cubic CoTi [Pm-3m], interstitial C (C_i) diffusion, highest-lying saddle configuration for diffusion in 3D, carbon neighboured by 3 Co and 4 Ti, host cobalt dislodged from lattice sites by DFT-r2SCAN (remark: run without spin, though r2SCAN and PBEsol would make the crystal ferromagnetic) => vibrational quantum of C for the lower of two modes orthogonal to the reaction coordinate (rigid host) 62 meV, vibrational quantum of C for the higher of two modes orthogonal to the reaction coordinate (rigid host) 83 meV
trigonal Ta2N [P-31m], interstitial C atom, other low-energy geometry: C_N with the ejected host N off-lattice, C–Ta coordination number 6, C offset 0.04 Å from the nearest ideal N site by DFT-r2SCAN => C vibrational energy ħω (lowest of three modes, frozen host lattice) 83 meV, intermediate ħω of the three localized C modes in a rigid host lattice 86 meV, ħω_max of the three C modes (fixed host) 87 meV